First-principles data

Within DFT (PBE), the (010) B2ScV surface (P21/m, No. 11) (film thickness 6.1 Å) is found to have a DOS near E_F (about ±0.2 eV) of 0.708 states/eV per atom. The Br_Te defect in Mo2Se3Te (P-3m1, No. 164) (1 out of 6) was studied in DFT (LDA) (remark: doubtful), where its cell spin magnetic moment equals 0.238 μ_B and its maximum local spin moment equals 0.060 μ_B. Within DFT (LDA), the Ti_Hf defect (site 2 of 2) in Hf3O8Zr (P-42m, No. 111) (1 out of 6) is found to have a computed maximum bandgap in the neighbourhood of the Fermi energy of 3.468 eV and a computed gap between the highest occupied and lowest unoccupied levels of 3.468 eV. AuTi4Zn (C2/m, No. 12) was studied in PET-OMat-S (machine-learned potential), where its shear modulus (VRH average) equals 47.77 GPa, its Hill-averaged Young's modulus equals 126.1 GPa and its ω_max(Γ) of the simulation cell equals 300.4 cm-1. Within HSE03, a sheet of HfSe4Zr is found to have a computed maximum bandgap in the neighbourhood of the Fermi energy of 1.144 eV and a computed gap between the highest occupied and lowest unoccupied levels of 1.144 eV. The Hg_In defect in corundum-type In2S3 (1 out of 12) was studied in DFT (PBE) (remark: doubtful: it includes the strain energy of another functional's geometry), where its energy of substitution equals 2.41 eV. The (110) surface of NiCu2Al (F-43m) (8.1 Å film) was studied in DFT (PBEsol), where its average nearest-neighbor distance ⟨d_NN⟩ equals 2.432 Å, its z_max − z_min of the slab's atomic positions equals 6.294 Å and its shortest interatomic distance equals 2.398 Å. Within DFT (r2SCAN), the Vac_Rb (q = 0) defect in Cl6PbRb2 (Fm-3m, No. 225) (36-site supercell) is found to have a maximum local spin moment of 0.035 μ_B. Within DFT (PBEsol), BeCdO2 (Pmn21, No. 31) is found to have a ρ_calc of 6.153 g cm⁻³, an average nearest-neighbor distance ⟨d_NN⟩ of 1.789 Å, an a-axis length of 2.969 Å, a lattice parameter b of 5.996 Å, a c lattice constant of 4.652 Å and a Cd–neighbour distance averaged over the 4 closest atoms of 2.227 Å. ZrCuSiAs (P4/nmm) was studied in r2SCAN+rVV10, where its DOS near E_F (about ±0.4 eV) equals 0.185 states/eV per atom. The Al_Si defect (4-fold site) in CGeSi2 (P3m1, No. 156) (1 out of 18) was studied in DFT (PBEsol), where its energy of substitution equals -0.23 eV. A sheet of 4H-S2Sn (4-layer) was studied in PBE0@PBE (remark: doubtful), where its E_vac − E_VBM equals 7.53 eV. As measured, S2Sn (P-3m1) has an ionisation energy of 6.44 eV (single crystal, 300 K, slight surface contamination, possible band bending, XPS). The (110) surface of TaVC2 (P4/mmm) (10.8 Å film) was studied in WC, where its computed band gap equals 0.00 eV. S substituting for I (next to 2 Cd) in CdMgBr2I2 (Pmm2) (1 in 8) was studied in PET-OMat-S+D3(BJ) (machine-learned potential), where its energy of substitution equals 1.73 eV. Within PET-MAD-S 1.6 (machine-learned potential), C12GePb2Si9 (P3m1, No. 156) is found to have a volume of 11.6 Å^3/atom. rock-salt NaF (Fm-3m) was studied in DFT (PBE), where its shear modulus (VRH average) equals 29.37 GPa, its Hill-averaged Young's modulus equals 72.55 GPa, its elastic stiffness constant C11 equals 90.90 GPa, its elastic stiffness constant C12 equals 22.96 GPa, its elastic stiffness constant C44 equals 26.65 GPa and its ν_H equals 0.235. Measurements on it find a shear modulus of 30.7 GPa, a Young's modulus of 76 GPa, a C11 of 97 GPa (NaCl type, single crystal, 300 K), a C12 of 24.4 GPa (single crystal, 298 K), a C44 of 28.1 GPa (rocksalt) and a Poisson's ratio of 0.24 (cubic, polycrystal, 293 K). Within DFT (LDA), the Vac_Sn (q = 0) defect in C4Si3Sn (P3m1, No. 156) (32-site supercell) (remark: doubtful: the moment doesn't fit the electron count, so bands are partly filled on this k-mesh) is found to have a computed maximum bandgap in the neighbourhood of the Fermi energy of 0.561 eV and a computed gap between the highest occupied and lowest unoccupied levels of 0.000 eV. Within SevenNet-l3i5 (machine-learned potential), In5Sb4Bi (R3m) is found to have a compression modulus of 39 GPa. Al2As3In (I-4m2, No. 119) was studied in PET-MAD-S 1.6 (machine-learned potential), where its volume equals 24.6 Å^3/atom. The Ga_Sn defect in Cd2O6SnTi (R3, No. 146) (1 out of 4) was studied in DFT (PBEsol), where its cell spin magnetic moment equals 0.916 μ_B and its maximum local spin moment equals 0.071 μ_B. the (100) Al2As3Ga surface (I-4m2, No. 119) (film thickness 4.0 Å) was studied in r2SCAN+D3(BJ), where its electron affinity χ equals 3.67 eV. Within DFT (PBEsol), the (010) Pt3S2Se4 surface (C2/m, No. 12) (film thickness 5.6 Å) is found to have a surface energy per unit area of 1.16 J/m^2. Within revPBE, Li4TaBiNb2O12 (R3) (remark: doubtful) is found to have a harmonic mean of the directional hole effective masses of 2.351 m_e. the (111) vacancy-ordered double perovskite Br6K2Pt surface (film thickness 17.3 Å) was studied in HSE06@PBE, where its computed band gap equals 2.23 eV.